Simulation summary

EuPd2Si2 (I4/mmm, #139)
functional: BLYP
μ_spin(Eu): 6.70 μ_B

lead sesquioxide (P21/c, #14)
functional: PBE0
heat of formation: -0.90 eV per atom
experimental value: formation enthalpy -491.7 kJ/mol (298 K)